DFT results

We ran rev-vdW-DF2 on the band of the rock of CH3 bonded to C (mixed with the rock of CH2 bonded to C and O; the 3rd highest in wavenumber of 3 such; 3 modes per cell) at the reacting site after the step O-H* + Hf(OEt)4 → O-Hf(OEt)3* + EtOH on α-cristobalite SiO2(101) with 4.9 single silanols per nm² (1.6 nm² cell) (remark: such values missed their lab check in r2SCAN+rVV10; the product may have lower forms) and found that its harmonic vibrational frequency (intensity-weighted average) is 780 cm⁻¹.